Computed values

Ba<sub>2</sub>OsBiO<sub>6</sub> in #148, -1.5% uniaxial strain along [1-100] by GGA-PBEsol (remark: not the ground state; doubtful: the cells may differ in a second way, such as a distortion that only some of them made, so their differences needn't come from the stated change; without LO-TO splitting) -> top optical phonon 716 cm-1